Calculated properties

Calculations on Ag2PbSiS2Se2 (C2) with DFT-r2SCAN yield a B0 of 38 GPa. With DFT-PBEsol, we obtain for monoclinic Al3TaZr5C3 (Cm) a B0 of 138 GPa. Calculations on rhombohedral Cu3Na2KP2 (R-3m) with DFT-PBEsol yield a B0 of 39 GPa. With MACE-MPA-0 (machine-learned potential), we obtain for LiBa2SbO (P4/mmm) a B0 of 36 GPa. Calculations on cubic RuTiK2O6 (Fm-3m) with SevenNet-0 (machine-learned potential) yield a B0 of 169 GPa. With DFT-PBEsol, we obtain for orthorhombic MoNb3CN2 (Immm) a B0 of 303 GPa. With DFT-HSE06, we obtain for tetragonal NiWTi2 (P4/mmm) a B0 of 184 GPa. Calculations on Ti3TaNb2Mo3Al3 (Cmm2) with DFT-PBEsol yield a B0 of 166 GPa. Calculations on tetragonal Co2YP2 (I4/mmm) with DFT-HSE06 yield a B0 of 166 GPa. Calculations on Ga4NSbPAs (I-4) with DFT-PBEsol yield a B0 of 84 GPa. With DFT-r2SCAN, we obtain for cubic BiIrZr (F-43m) a B0 of 146 GPa. Calculations on cubic Fe4VMg (F-43m) with PET-OMat-S (machine-learned potential) yield a B0 of 95 GPa. With HSE06+D3(BJ), we obtain for trigonal BiY3Se4F4 (P3m1) a B0 of 81 GPa. Calculations on Mg2Al2S2Se3 (P-3m1) with PBEsol+D3(BJ) yield a B0 of 49 GPa. With DFT-PBEsol, we obtain for orthorhombic CuSr2Ge (Amm2) a B0 of 36 GPa. With DFT-HSE06, we obtain for Ca4Mg2Te5S (C2/m) a B0 of 43 GPa. Calculations on tetragonal ordered In0.2Al0.8P0.6As0.4 (I-4m2) with DFT-PBEsol yield a B0 of 77 GPa. Calculations on monoclinic ordered Hf0.5Zr0.5PtS3Se (Cm) with PET-OMAD-S+D3(BJ) (machine-learned potential) yield a B0 of 56 GPa. With MACE-MPA-0 (machine-learned potential), we obtain for hexagonal LiNaTe (P-62m) a B0 of 25 GPa. Calculations on monoclinic InNaS2 (C2) with PET-MAD-S 1.6 (machine-learned potential) yield a B0 of 36 GPa. With PET-MAD-S 1.6+D3(BJ) (machine-learned potential), we obtain for orthorhombic ordered AlP0.5As0.25Sb0.25 (Pmm2) a B0 of 69 GPa. Calculations on tetragonal CuAg2Co (P4/mmm) with DFT-PBEsol yield a B0 of 148 GPa. With PET-OMat-S (machine-learned potential), we obtain for TaNbRu4Rh2 (P4/mmm) a B0 of 251 GPa. Calculations on tetragonal RbAlO2 (rubidium aluminate) (I-42d) with MACE-MPA-0 (machine-learned potential) yield a B0 of 70 GPa. With DFT-PBEsol, we obtain for tetragonal In3ZnBa (I-4m2) a B0 of 44 GPa. With DFT (LDA), we obtain for tetragonal VAgCu2Te4 (P-42m) a B0 of 35 GPa. With MACE-MPA-0 (machine-learned potential), we obtain for hexagonal RhV2C (P6_3/mmc) a B0 of 199 GPa. With HSE06+D3(BJ), we obtain for trigonal SnInTe3 (P-31m) a B0 of 34 GPa. Calculations on monoclinic ordered K0.4Na0.6H (C2/m) with DFT-PBEsol yield a B0 of 19 GPa. Calculations on tetragonal Mo2WTa3 (P4/mmm) with EAM (force field) yield a B0 of 225 GPa. Calculations on tetragonal ordered Zn0.25Cd0.25Hg0.5Te (P-42m) with vdW-DF3-opt2 yield a B0 of 40 GPa. Calculations on tetragonal Ir2ZrCa (P4/mmm) with SevenNet-l3i5 (machine-learned potential) yield a B0 of 97 GPa.